{"compound": "BaTaN2", "space_group": "R-3m", "method": "HISS", "density of electronic states g(E) within roughly 0.2 eV on either side of the Fermi level [states/eV per atom]": 0.283, "⟨vF⟩ [10⁵ m/s]": 7.162}
{"compound": "CrAlF6", "space_group": "R-3", "method": "DFT-HSE06", "wavenumber of the lowest-lying optical phonon at the Brillouin zone centre (negative if imaginary) [1/cm]": 101.5}
{"compound": "ordered Cd0.8Zn0.2S", "space_group": "I-4m2", "method": "DFT-PBEsol", "bulk modulus K [GPa]": 64}
{"compound": "NiO2F2", "space_group": "P-1", "system": "+2.4% uniaxial strain along [010]", "method": "r2SCAN+rVV10", "total energy per atom referenced to zero strain [meV/atom]": 1.633, "uniaxial stress (tension positive) [GPa]": 2.014}